Simulation summary

ordered LiTa0.125Nb0.875O3 in R3, paired Nb-on-Ta and Ta-on-Nb antisites, charge: 0
functional: r2SCAN meta-GGA
total energy change on exchanging the positions of two nearby atoms: 0.00 eV

AgScP2S6 in P-31c, Ag and Sc on each other's sites, charge: 0
functional: r²SCAN+rVV10
total energy change on exchanging the positions of two nearby atoms: 0.67 eV

Ti4C3N in R-3m, C and N on each other's sites, charge: 0
functional: r2SCAN meta-GGA
total energy change on exchanging the positions of two nearby atoms: -0.16 eV

oP10-iron tetraboride, paired B-on-Fe and Fe-on-B antisites, charge: 0
functional: r2SCAN meta-GGA
total energy change on exchanging the positions of two nearby atoms: 3.16 eV

Mg3Nb2O8 in Cmce, paired Mg-on-Nb and Nb-on-Mg antisites, charge: 0
functional: r2SCAN meta-GGA
total energy change on exchanging the positions of two nearby atoms: 3.60 eV

Ag2SiS3 in P21/c, Ag and Si on each other's sites, charge: 0
functional: r2SCAN meta-GGA
remark: ends as another defect, in which an exchanged atom lies far from the site that it was given
total energy change on exchanging the positions of two nearby atoms: 2.50 eV

magnetoplumbite-type strontium hexagallate, paired Ga-on-Sr and Sr-on-Ga antisites, charge: 0
functional: r2SCAN meta-GGA
remark: ends as another defect, in which an exchanged atom lies far from the site that it was given
total energy change on exchanging the positions of two nearby atoms: 4.50 eV

C2H6ClCuN7 in P21/c, paired Cl-on-N and N-on-Cl antisites, charge: 0
functional: r²SCAN+rVV10
total energy change on exchanging the positions of two nearby atoms: 0.69 eV

NdGaO3 in Pnma, Ga and Nd on each other's sites, charge: 0
functional: r2SCAN meta-GGA
remark: ends as another defect, in which an exchanged atom lies far from the site that it was given
total energy change on exchanging the positions of two nearby atoms: 4.39 eV

Bi2O2(TeO3) in Aem2, paired Bi-on-Te and Te-on-Bi antisites, charge: 0
functional: r²SCAN+rVV10
total energy change on exchanging the positions of two nearby atoms: 0.74 eV

Y4C5 in Pbam, paired C-on-Y and Y-on-C antisites, charge: 0
functional: r2SCAN meta-GGA
remark: ends as another defect, in which an exchanged atom lies far from the site that it was given
total energy change on exchanging the positions of two nearby atoms: 7.42 eV

CaLaPt in F-43m, paired Ca-on-La and La-on-Ca antisites, charge: 0
functional: r2SCAN meta-GGA
total energy change on exchanging the positions of two nearby atoms: -0.43 eV

thiospinel CoRh2S4 in Fd-3m, paired Co-on-Rh and Rh-on-Co antisites, charge: 0
functional: r2SCAN meta-GGA
total energy change on exchanging the positions of two nearby atoms: 0.91 eV

CaRh2B2 in Fddd, paired B-on-Rh and Rh-on-B antisites, charge: 0
functional: r2SCAN meta-GGA
total energy change on exchanging the positions of two nearby atoms: 2.93 eV

CaNb4O11 in P6322, paired Ca-on-Nb and Nb-on-Ca antisites, charge: 0
functional: r2SCAN meta-GGA
total energy change on exchanging the positions of two nearby atoms: 2.71 eV

Ca6Ir2Ag in Immm, Ag and Ir on each other's sites, charge: 0
functional: r2SCAN meta-GGA
total energy change on exchanging the positions of two nearby atoms: 0.41 eV

copper chromium diselenide in R3m, paired Cr-on-Cu and Cu-on-Cr antisites, charge: 0
functional: r2SCAN meta-GGA
remark: ends as another defect, in which an exchanged atom lies far from the site that it was given
total energy change on exchanging the positions of two nearby atoms: 1.38 eV

ordered BeGe0.5Si0.5As2 in I-4, paired Ge-on-Si and Si-on-Ge antisites, charge: 0
functional: r2SCAN meta-GGA
total energy change on exchanging the positions of two nearby atoms: 0.01 eV

hexagonal zinc metatitanate, paired Ti-on-Zn and Zn-on-Ti antisites, charge: 0
functional: r2SCAN meta-GGA
total energy change on exchanging the positions of two nearby atoms: 0.99 eV

GdCuO2 in P63/mmc, paired Cu-on-Gd and Gd-on-Cu antisites, charge: 0
functional: r2SCAN meta-GGA
remark: ends as another defect, in which an exchanged atom lies far from the site that it was given
total energy change on exchanging the positions of two nearby atoms: 2.84 eV

NiAs-type PtSb in P63/mmc, paired Pt-on-Sb and Sb-on-Pt antisites, charge: 0
functional: r2SCAN meta-GGA
total energy change on exchanging the positions of two nearby atoms: 3.25 eV

In4Sn3O12 in P1, paired In-on-Sn and Sn-on-In antisites, charge: 0
functional: r2SCAN meta-GGA
total energy change on exchanging the positions of two nearby atoms: 0.00 eV

titanium trialuminide in I4/mmm, paired Al-on-Ti and Ti-on-Al antisites, charge: 0
functional: r2SCAN meta-GGA
total energy change on exchanging the positions of two nearby atoms: 2.08 eV

TiPd2 in I4/mmm, Pd and Ti on each other's sites, charge: 0
functional: r2SCAN meta-GGA
total energy change on exchanging the positions of two nearby atoms: 1.31 eV

Ti6O in P-31c, paired O-on-Ti and Ti-on-O antisites, charge: 0
functional: r2SCAN meta-GGA
remark: ends as another defect, in which an exchanged atom lies far from the site that it was given
total energy change on exchanging the positions of two nearby atoms: 5.01 eV

W2C in Pbcn, C and W on each other's sites, charge: 0
functional: r2SCAN meta-GGA
remark: ends as another defect, in which an exchanged atom lies far from the site that it was given
total energy change on exchanging the positions of two nearby atoms: 10.26 eV

rock salt chromium nitride, paired Cr-on-N and N-on-Cr antisites, charge: 0
functional: r2SCAN meta-GGA
total energy change on exchanging the positions of two nearby atoms: 14.49 eV

Ca2NbN3 in C2/c, paired Ca-on-Nb and Nb-on-Ca antisites, charge: 0
functional: r2SCAN meta-GGA
total energy change on exchanging the positions of two nearby atoms: 1.92 eV

ordered Mg0.75Cd0.25Te in P-43m, paired Cd-on-Mg and Mg-on-Cd antisites, charge: 0
functional: r²SCAN+rVV10
total energy change on exchanging the positions of two nearby atoms: 0.00 eV

Ta2Te3 in C2/m, paired Ta-on-Te and Te-on-Ta antisites, charge: 0
functional: r²SCAN+rVV10
total energy change on exchanging the positions of two nearby atoms: 4.50 eV

ordered In0.25Ga0.75Sb in P-43m, paired Ga-on-In and In-on-Ga antisites, charge: 0
functional: r²SCAN+rVV10
total energy change on exchanging the positions of two nearby atoms: -0.10 eV

CaY2O4 in Fd-3m, Ca and Y on each other's sites, charge: 0
functional: r2SCAN meta-GGA
total energy change on exchanging the positions of two nearby atoms: 0.48 eV